Q: What does r2SCAN meta-GGA give for Au7Ca13 (R-3, rhombohedral)?
A: The average volume per atom is 34 A^3/atom.